{"formula": "Mn2Sb4Zn3", "sg": "P-4m2", "xc": "r²SCAN+rVV10", "calculated band gap [eV]": 0.00}
{"formula": "Mn3Te4Zn", "sg": "P-3m1", "xc": "r²SCAN+rVV10", "net moment [μB per atom]": 0.00}
{"formula": "AsCoFe", "sg": "F-43m", "xc": "r2SCAN meta-GGA", "bulk modulus [GPa]": 167}
{"formula": "CaFeO(AsO4)", "sg": "P212121", "xc": "r²SCAN+U", "bulk modulus [GPa]": 79}
{"formula": "ordered Mg0.5Zn2.5Ir", "sg": "Amm2", "xc": "r2SCAN meta-GGA", "bulk modulus [GPa]": 143}
{"formula": "Os2Ru2Sb2Ti3", "sg": "R-3m", "xc": "r2SCAN meta-GGA", "shear modulus [GPa]": 31, "Young's modulus [GPa]": 78}
{"formula": "rutile nickel(IV) oxide", "case": "no spin", "xc": "r2SCAN meta-GGA", "volume [Å³ per atom]": 8.7}
{"formula": "Bi7CoAl4O18", "sg": "P1", "xc": "HSE06 hybrid DFT", "calculated band gap [eV]": 2.70}